Formula	Space group	Case	Method	Calculated bandgap [eV]
ZrHf2Ru	P4mm, no. 99	in the ZrTa2Ru lattice	PBEsol	0.00
Mg3CdO4	Pmm2, no. 25	-	LDA	0.97
Pd3Sn4	C2/m, no. 12	-	SG4	0.00
CaZrPt2Al	I-4m2, no. 119	-	HSE06	0.00
InAl2NAs2	I-4m2, no. 119	-	TPSSh	0.20
Cd2Zn2Se3Te	R3m, no. 160	-	M06-SX	1.40
Sc3InO6	P-3m1, no. 164	-	SCAN	3.29
NbVPd2	P4/mmm, no. 123	-	LDA	0.00
AlSe	R-3m, no. 166	in the AlTe lattice	r2SCANh	1.43
Nb4W	I4/m, no. 87	-	r²SCAN	0.00
PdAuCu	I4mm, no. 107	in the PdAuAg lattice	HSE06	0.00
Cd3Zn2Se2Te3	R3m, no. 160	-0.75% biaxial strain parallel to (0001)	LMBJ	1.48
GaAl3SeTe5	Pm, no. 6	-	r2SCAN+SOC	0.24
CsCdYF6	P312, no. 149	in the RbCdYF6 lattice	HSE06	7.25
LaHf2CoIr	Cmcm, no. 63	-	HSE06	0.00
Li2LaRhO4	P2/m, no. 10	-	HSE06	2.91